Computed values

crystal  space group  case  functional  volume [Å³/atom]
TaV$_{2}$SiC$_{4}$  P3m1  -  DFT-PBEsol  12
Sc4PAs3  Cmmm  -  PET-OMat-S (machine-learned potential)  20
SrMgGaGe$_{2}$  I$\bar{4}$m2  -  OFR2  22
TaRh$_{2}$Zn  Fm$\bar{3}$m  -  DFT-r2SCAN  15
AgMn2InTe4  I-42m  -0.75% biaxial strain in the (001) plane  DFT-r2SCAN  32
L12 Pt$_{3}$Ni  Pm$\bar{3}$m  -  DFT-r2SCAN  14
ordered GaP$_{0.25}$As$_{0.75}$  P$\bar{4}$m2  -  DFT-PBEsol  22
zinc blende Sn$_{0.5}$Ge$_{0.5}$  -  at p = 1.5 GPa  DFT-PBEsol  28